HSE06 run on delta-FeAl₃Si₂ in Pbcn, no. 60, silicon-site zinc (ZnSi), sublattice concentration 1/8 finished: substitutional energy = 0.57 eV
SevenNet-l3i5 (machine-learned potential) run on NbCoAl in I4mm, Ti substituting for Nb, 1 in 9 finished: substitutional energy = -0.65 eV
r²SCAN+rVV10 run on NiAu₂In in P4/mmm, no. 123, gold-site copper (CuAu), sublattice concentration 1/16 finished: substitutional energy = 0.07 eV
HSE06 run on Ga₇NP₃As₃ in Cm, no. 8, phosphorus-site silicon (SiP) (site 2 of 3), sublattice concentration 1/9 (remark: doubtful: the cells may differ in a second way, such as a distortion that only some of them made, so their differences needn't come from the stated change) finished: substitutional energy = 0.98 eV
r2SCAN run on Sr2AuGa4Ge3 in P-4m2, Ag substituting for Au, 1 in 4 finished: substitutional energy = 0.75 eV
TM run on Ba3Ga2Al3 in P63/mmc, Li substituting for Ga, 1 in 8 (remark: doubtful: it includes the strain energy of another functional's geometry) finished: substitutional energy = 1.29 eV
PBEsol run on PtPd₃Ga₄ in R3, no. 146, palladium-site gold (AuPd), sublattice concentration 1/12 finished: substitutional energy = 0.83 eV
PET-OMat-S (machine-learned potential) run on Ti₂InS in R-3m, no. 166, titanium-site hafnium (HfTi), sublattice concentration 1/14 finished: substitutional energy = 0.11 eV
r²SCAN+D3(BJ)-ATM run on Ag₆GeSO₈ in I4₁/amd, no. 141, silver-site molybdenum (MoAg) (5-fold site), sublattice concentration 1/12 (remark: doubtful: the run may have ended in a false, metastable or unconverged electronic or spin state) finished: substitutional energy = 0.37 eV
r²SCAN-L run on ordered RuAs₁.₅P₀.₅ in Pm, no. 6, ruthenium-site rhenium (ReRu) (next to 5 As and 1 P), sublattice concentration 1/8 (remark: doubtful: it includes the strain energy of another functional's geometry) finished: substitutional energy = 1.23 eV
PBEsol run on In₃Ga₂As₂Sb₃ in C2, no. 5, arsenic-site selenium (SeAs) (next to 4 In), sublattice concentration 1/6 finished: substitutional energy = -0.11 eV
HSE06 run on HgZn₂O₃ in Fdd2, no. 43, zinc-site gallium (GaZn) (site 1 of 3), sublattice concentration 1/8 (remark: doubtful: it includes the strain energy of another functional's geometry) finished: substitutional energy = -1.08 eV
MACE-MPA-0 (machine-learned potential) run on BGO (Bi₄Ge₃O₁₂), bismuth-site silicon (SiBi), sublattice concentration 1/8 finished: substitutional energy = -0.93 eV
BEEF-vdW run on Cd₃Zn₄O₇ in Cm, no. 8, zinc-site gallium (GaZn) (site 1 of 4), sublattice concentration 1/12 (remark: doubtful: it includes the strain energy of another functional's geometry) finished: substitutional energy = -0.74 eV
r2SCAN run on Zr₂PtPdCu₂In₂ in P-4m2, no. 115, copper-site iron (FeCu) (site 1 of 2), sublattice concentration 1/8 finished: substitutional energy = 0.59 eV
r²SCAN+D3(BJ)-ATM run on CaGa2O4 in Fd-3m, Na substituting for Ca, 1 in 4 finished: substitutional energy = 4.85 eV
PET-OMAD-S (machine-learned potential) run on CaPd₃Au₂ in P6/mmm, no. 191, calcium-site strontium (SrCa), sublattice concentration 1/6 finished: substitutional energy = -0.14 eV
BEEF-vdW run on Cd₃ZnSe₂Te₂ in Pm, no. 6, cadmium-site aluminum (AlCd) (site 2 of 3), sublattice concentration 1/12 finished: substitutional energy = 0.59 eV
MS-PBEl run on A15 V₃Au in Pm-3n, no. 223, gold-site palladium (Pd_Au), sublattice concentration 1/8 (remark: doubtful: it includes the strain energy of another functional's geometry) finished: substitutional energy = -0.43 eV
HSE06 run on Ca₃V₂O₈ in C2/m, no. 12, vanadium-site tin (Sn_V), sublattice concentration 1/8 (remark: doubtful: two programs disagree under PBEsol) finished: substitutional energy = 7.23 eV
r²SCAN+D4 run on Mg₃CdZn₂Te₆ in P1, no. 1, tellurium-site sulfur (STe) (site 5 of 6), sublattice concentration 1/24 (remark: doubtful: it includes the strain energy of another functional's geometry) finished: substitutional energy = -0.99 eV
optB86b-vdW run on NaCdSb in P4/nmm, Cu substituting for Cd, 1 in 8 (remark: doubtful: it includes the strain energy of another functional's geometry) finished: substitutional energy = 0.41 eV
PBEsol run on In₂Al₂P₃As in Fmm2, no. 42, arsenic-site tellurium (TeAs), sublattice concentration 1/4 finished: substitutional energy = 1.00 eV
MACE-MPA-0 (machine-learned potential) run on alpha-SrSiO3 in C2/c, S substituting for O (site 4 of 5), 1 in 18 finished: substitutional energy = 3.46 eV
r²SCAN+SOC run on Y₂PtCu₄Ga₃ in P-4m2, no. 115, yttrium-site zirconium (ZrY), sublattice concentration 1/8 (remark: doubtful: it includes the strain energy of another functional's geometry) finished: substitutional energy = 0.89 eV
SOGGA run on HfNi4Al3 in R-3m, Zn substituting for Al (8-fold site), 1 in 12 (remark: doubtful: it includes the strain energy of another functional's geometry) finished: substitutional energy = 0.80 eV
PBEsol run on anti-CdI2-type Ti2O in P-3m1, Al substituting for Ti, 1 in 18 finished: substitutional energy = 0.92 eV
HSE06 run on IrCuAl₂ in Fm-3m, no. 225, aluminum-site gallium (GaAl), sublattice concentration 1/16 finished: substitutional energy = 0.74 eV
MACE-MPA-0 (machine-learned potential) run on A15 V₃Pd, vanadium-site ruthenium (Ru_V), sublattice concentration 1/24 finished: substitutional energy = -0.22 eV
LDA run on ordered BaSe₁.₅S₀.₅ in P1, no. 1, selenium-site bismuth (BiSe) (site 2 of 3), sublattice concentration 1/18 (remark: doubtful: it includes the strain energy of another functional's geometry) finished: substitutional energy = 1.23 eV
r²SCAN+rVV10 run on W2MoTe6 in P-6m2, Bi substituting for Mo, 1 in 4 finished: substitutional energy = 3.80 eV
r2SCAN run on Sr3AsSb in Pmmn, Te substituting for As, 1 in 6 finished: substitutional energy = -0.13 eV